BeSn2Si2O7 (P-421m) / r2SCAN / net magnetic moment μ 0.00 Bohr magnetons per atom
BaHgS₂ (Pmc2₁) / r2SCAN+rVV10 / net magnetic moment μ 0.00 Bohr magnetons per atom
Hf₃Zr₇TlC₉Sb (P3m1) / PBEsol / net magnetic moment μ 0.00 Bohr magnetons per atom
wolframite-type MnMoO₄ / r2SCAN+U / net magnetic moment μ 0.00 Bohr magnetons per atom
alpha-CrPO₄ / r2SCAN / net magnetic moment μ 0.00 Bohr magnetons per atom
LaInAs2 (P3m1) / r2SCAN+rVV10 / net magnetic moment μ 0.00 Bohr magnetons per atom
W6GeSi (P4mm) / r2SCAN / net magnetic moment μ 0.00 Bohr magnetons per atom
Rb₂KGaO(O₂)₂ (P1̄) / r2SCAN / net magnetic moment μ 0.00 Bohr magnetons per atom
ZnTiSiO₅ (Cc) / r2SCAN / net magnetic moment μ 0.00 Bohr magnetons per atom
Ba4Zn3GeF16 (P1) / r2SCAN / net magnetic moment μ 0.00 Bohr magnetons per atom
Bi₁₆AuZr₁₅O₅₆ (P1) / r2SCAN (remark: the magnetic order is undecided) / net magnetic moment μ 0.01 Bohr magnetons per atom
ZnTiNb₂O₈ (P4̄m2) / r2SCAN / net magnetic moment μ 0.00 Bohr magnetons per atom